First-principles data

orthorhombic Ni4GeSi in Pmmn, +0.8% uniaxial strain along [010] | DFT-PBE | maximum first-shell bond length around nickel 2.726 Å | mean lateral strain ε_lat -0.166 %
orthorhombic CoNi3Si8 in Cmmm, +1.6% uniaxial strain along [010] | DFT-PBEsol | maximum first-shell bond length around nickel 2.342 Å | mean lateral strain ε_lat -0.566 %
orthorhombic PtPd3Ni2Si3 in Amm2, +3% uniaxial strain along [100] | DFT-PBEsol | maximum first-shell bond length around nickel 2.367 Å | mean lateral strain ε_lat -1.164 %
monoclinic Ru2PtNi in P2/m, at 6 GPa | DFT-PBE | maximum first-shell bond length around nickel 2.674 Å | dilatation ΔV/V -2.122 %
orthorhombic Mn2CoNi in Pmmm | DFT-PBEsol | maximum first-shell bond length around nickel 2.478 Å
MnFePdNi5 in Amm2, -3% biaxial strain in the (001) plane | DFT-PBE | maximum first-shell bond length around nickel 2.677 Å | out-of-plane strain normal to (001) 3.280 %
monoclinic Ag2Ni3Sn2 in C2/m, -2.4% biaxial strain in the (001) plane | DFT-PBEsol | maximum first-shell bond length around nickel 2.776 Å | out-of-plane strain normal to (001) 3.223 %
monoclinic RuNiSi2 in P21, -2% biaxial strain in the (001) plane | DFT-PBEsol | maximum first-shell bond length around nickel 2.832 Å | out-of-plane strain normal to (001) 1.976 %